rev-vdW-DF2 predicts that the reaction CH3CHC* → CH2CHC* + H* on N/Ti-terminated TiN(100) (remark: this method missed its lab check) has an intrinsic activation energy of the surface step, from the adsorbed reactant of 1.20 eV.

HSE06 on r2SCAN geometries predicts that a Zn atom (neighbours O at 1.94, 1.95 and 1.95 Å; nearest metal Zn at 2.74 Å; 2.08 Å from the defect) at an O vacancy (charge +1; the missing O was bonded to 4 Zn; nearest metals Zn at 2.0 Å, Zn at 2.1 Å, Zn at 2.2 Å, Zn at 3.2 Å and Zn at 3.3 Å) in a-In–Ga–Zn–O with cation ratio In:Ga:Zn = 1:1:4 (remark: a learned potential made the glass; this form is never the stable one in HSE06) has an integrated s spin density within the atom's PAW sphere of 0.041 electrons, a spin-up minus spin-down p occupancy of the atom's PAW sphere of 0.047 electrons and a local d spin magnetization in the PAW sphere of 0.008 electrons.

LAK on r2SCAN geometries predicts that an O atom (neighbours Ga at 1.91 Å (which has 4 O), Zn at 2.00 Å (4 O), In at 2.20 Å (6 O), In at 2.30 Å (4 O); 3.32 Å from the defect) at an O vacancy holding one H (charge 0; as H on metal; the missing O was bonded to 2 In and 2 Zn; nearest metals In at 1.9 Å, Zn at 2.0 Å, Zn at 2.2 Å, In at 2.7 Å and Zn at 3.5 Å) in amorphous In-Ga-Zn oxide (In:Ga:Zn = 1:1:2) (remark: not checked against measurements; a learned potential made the glass; this form is never the stable one in HSE06) has a ¹⁷O isotropic hfcc of -48.2 MHz, a ¹⁷O hyperfine tensor eigenvalue closest to zero of -40.7 MHz, a ¹⁷O hyperfine principal value (intermediate in magnitude) of -40.7 MHz and a ¹⁷O hyperfine coupling A<sub>zz</sub> (largest-magnitude principal value) of -63.2 MHz.

transition-state theory with Eckart tunneling on ωB97M-V//ωB97X-D3(BJ) gives the gas-phase ligand exchange RhCl3 + BH3 → RhHCl2 + BH2Cl (remark: not checked against measurements; in ωB97M-V at 300 °C it's limited by collisions, so only an upper bound; a ground state's spin is unsure; part of the path wasn't followed, so the barrier may be higher; needs a change of spin, so may be far slower; overstated, as the saddle lies below the reactants) a log10 of the high-pressure-limit rate constant (cm³ molecule⁻¹ s⁻¹) for the singlet pathway at 100 °C of -9.2, a log10 of the high-pressure-limit rate constant (cm³ molecule⁻¹ s⁻¹) for the singlet pathway at 200 °C of -9.2, a log10 of the high-pressure-limit rate constant (cm³ molecule⁻¹ s⁻¹) for the singlet pathway at 300 °C of -9.1 and a log10 of the high-pressure-limit rate constant (cm³ molecule⁻¹ s⁻¹) for the singlet pathway at 400 °C of -9.1.